DFT results

According to transition-state theory on RPBE with PBEsol's prefactor, an isolated Mn adatom on Ir(110) (remark: the same calculation in r2SCAN+rVV10 missed its lab check on barriers; the prefactor is assumed, and may be tenfold off) has an adatom-surface atom exchange rate per path at 25 °C of 6.5e-06 s⁻¹, an adatom-surface atom exchange rate per path at 100 °C of 0.023 s⁻¹, an adatom-surface atom exchange rate per path at 250 °C of 240 s⁻¹ and an adatom-surface atom exchange rate per path at 400 °C of 42000 s⁻¹. At the HSEsol level, a Sc–Ta defect pair (Sc_Zr–Ta_Zr) in m-ZrO₂ (lowest-energy configuration for each charge state) (remark: not checked against measurements) shows a V_rel (q = -1, E_F = VBM) of -0.7 Å3 and a ΔV_rel (q = -1, E_F = E_C) of -1.8 Å3.